carbon in Fd-3m, Al(C)-Sn(C) complex, charge 0, spin 1/2, about Cs symmetry, nucleus: C with 2 C at 1.45 Å, 1 Al at 1.76 Å and 1 Sn at 2.13 Å, with the most spin by HSE => principal ¹³C hyperfine value (smallest in size) 84.5 MHz, principal ¹³C hyperfine value (middle in size) 86.4 MHz, principal ¹³C hyperfine value (largest in size) 222 MHz, core-polarization part of the isotropic ¹³C hyperfine coupling -52.8 MHz
3C-silicon carbide in F-43m, Pt(Si), 3C polytype, charge +1, spin 1/2, about C1 symmetry, nucleus: C with 4 Si at 1.88 to 1.89 Å, 4.76 Å from the atom with the most spin, mean of 2 alike by HSE => principal ¹³C hyperfine value (smallest in size) 13.8 MHz, principal ¹³C hyperfine value (middle in size) 13.8 MHz, principal ¹³C hyperfine value (largest in size) 22.4 MHz, core-polarization part of the isotropic ¹³C hyperfine coupling -2.83 MHz